Computed values

- monoclinic Zr2HfS3Se3 (Cm): DFT-LDA (remark: doubtful: it includes the strain energy of another functional's geometry) energy of mixing from HfSSe and ZrSSe in the Cm structure -0.988 meV/atom